Simulation summary

- monoclinic Pt4Si3Ge (Pm), -3% (001) biaxial strain: DFT (r2SCAN) cell parameter a 5.499 Å, unit-cell edge length b 3.515 Å, c lattice constant 6.198 Å, calculated density 12.99 g cm⁻³, average nearest-neighbor distance ⟨d_NN⟩ 2.419 Å, smallest first-neighbour distance of platinum 2.389 Å
- rhombohedral ScAlN2 (R-3m), +1.2% (10-10) biaxial strain: DFT (PBE) cell parameter a 3.043 Å, c lattice constant 30.14 Å, calculated density 4.085 g cm⁻³, average nearest-neighbor distance ⟨d_NN⟩ 2.128 Å, smallest first-neighbour distance of aluminum 2.077 Å, longest center-to-vertex distance in the Al coordination polyhedron 2.141 Å
- rhombohedral LiCd5O3F5 (R3m), +0.5% (0001) biaxial strain: DFT (PBEsol) cell parameter a 6.730 Å, c lattice constant 16.02 Å, calculated density 5.644 g cm⁻³, average nearest-neighbor distance ⟨d_NN⟩ 2.151 Å, smallest first-neighbour distance of oxygen 2.136 Å, longest center-to-vertex distance in the O coordination polyhedron 2.243 Å
- ScGa2BP4 (Pm), at 4 GPa: DFT (PBE) cell parameter a 6.274 Å, unit-cell edge length b 3.632 Å, c lattice constant 6.537 Å, calculated density 3.558 g cm⁻³, average nearest-neighbor distance ⟨d_NN⟩ 2.182 Å, smallest first-neighbour distance of phosphorus 1.977 Å